Calculated properties

half-Heusler ZrCoBi, uniaxial strain ε = -0.75% along [110] | r2SCAN meta-GGA | volume 19.7 Å³ per atom
In4GaAlP6 (space group Cm, No. 8) | DFT (PBE) | volume 24.6 Å³ per atom
FeCo3B4 (space group Pm), +0.5% uniaxial strain along [001] | PET-OMat-S (machine-learned potential) | volume 7.8 Å³ per atom
NbMoN2 (space group Cm), +2% biaxial strain in the (001) plane, other dimensions held | DFT (PBEsol) | mean distance to the nearest neighbour 2.193 Å | shortest distance from Nb to its first shell of neighbours 2.186 Å | longest distance from Nb to its first shell of neighbours 2.251 Å
Y2Sc3Al2N7 (space group R3m, No. 160), under biaxial strain of +0.5% in the (0001) plane | DFT (PBEsol) | lattice constant a 3.187 Å | lattice constant c 54.13 Å | density 4.862 g/cm³ | mean distance to the nearest neighbour 2.225 Å | shortest distance from Y to its first shell of neighbours 2.342 Å | longest distance from Y to its first shell of neighbours 2.349 Å
ordered InP0.25As0.5Sb0.25 (space group Pm, No. 6) | PET-MAD-S 1.6 (machine-learned potential) | shear modulus (Hill average) 23.48 GPa | Young's modulus (Hill average) 61.50 GPa | Poisson's ratio (Hill average) 0.310 | Vickers hardness (empirical estimate) 3.545 GPa | longitudinal speed of sound in a polycrystal 3.970 km/s | transverse speed of sound in a polycrystal 2.084 km/s
NiAs-type SnCu (space group P63/mmc) | DFT (PBEsol) | lowest optical phonon at the zone centre (negative if imaginary) 115.6 cm⁻¹
ScMn4Al8 (space group I4/mmm), +1.5% uniaxial strain along [100] | DFT (PBE) | density of states within about 0.4 eV of the Fermi level 0.668 states/eV per atom